{"formula": "low-density amorphous structure of InGaZnO₄ at 4.75 grams per cubic centimetre", "case": "Ga atom (bonded to 4 O; to 5 O without the defect; 3.23 Å from the defect) at two interstitial H from a split H2 (charge 0; as one H on metal and a hydroxyl; the metals nearest to either H are Zn at 1.6 Å, Ga at 2.5 Å, Zn at 2.5 Å, Ga at 3.2 Å and In at 3.7 Å)", "xc": "DFT-r2SCAN", "remark": "not checked against measurements; a learned potential made the glass; with the core hole its sign may differ", "initial-state Ga 1s core-level shift (CLS) from the mean Ga binding energy in the defect-free film [eV]": -0.22, "initial-state Ga 1s core-level shift (CLS) from the same atom's binding energy in the pristine structure [eV]": -0.23}
{"formula": "a-GaZnO (Ga:Zn = 1:1)", "case": "Ga atom (bonded to 4 O; to 5 O without the defect; 3.83 Å from the defect) at interstitial H (charge -1; as a hydroxyl; nearest metals Ga at 2.4 Å, Zn at 2.5 Å, Zn at 2.5 Å, Ga at 2.8 Å and Ga at 3.0 Å)", "xc": "DFT-r2SCAN", "remark": "not checked against measurements; a learned potential made the glass; metals trap two of the electrons; without the cell's charged background, about 0.2 eV higher per unit of positive charge; with the core hole its sign may differ", "initial-state Ga 1s core-level shift (CLS) from the mean Ga binding energy in the defect-free film [eV]": -0.06, "initial-state Ga 1s core-level shift (CLS) from the same atom's binding energy in the pristine structure [eV]": -0.07}